r²SCAN gives GB diffusion of B in fcc Rh, Σ9 (114)[11̄0] symmetric tilt boundary (remark: this method missed its lab check) a relative energy of substitutional B, referenced to the most stable B state there of 1.09 eV and an energy difference between interstitial B and the most stable state of B there of 0.00 eV.